DFT results

Neutral H at an interstitial site (H_i) in monoclinic Pd2SnTe3Se3 (space group No. 8) (simulation box of 27 atoms) was studied in DFT-LDA, where its average DOS within approximately ±0.4 eV of the Fermi level equals 0.444 states/eV per atom.

monoclinic In2V2O7 (space group No. 12) was studied in r2SCAN meta-GGA, where its E_form equals -2.27 eV/atom.